DFT results

compound	functional	remark	shortest adatom–Ru bond length at the saddle point of the hop with the lowest activation energy [Å]	perpendicular height at the transition state for the most favourable hop, referenced to the clean surface's highest atom [Å]	Bader charge at the transition state of the lowest-barrier hop [e]	abs(m_s) of the adatom from Hirshfeld partitioning, saddle point of the lowest-barrier hop [μ_B]
single Cu adatom on Ru(0001) with 0.25 ML Bi substituted into the top layer	PBEsol	the clean slab's structure differs between functionals; the added element's arrangement is assumed	2.34	1.25	0.01	0.00